GeGa2Te4, 2D sheet
functional: HSEsol
remark: doubtful: this k-mesh is coarse for a metal
electron work function: 5.40 eV

ZrTiSn2S8, sheet, -3% biaxial strain in its plane
functional: DFT (LDA)
electron work function: 6.45 eV

MoSnSe4, sheet
functional: DFT-PBEsol
electron work function: 5.22 eV

SbVS4, 2D sheet
functional: DFT (LDA)
electron work function: 5.72 eV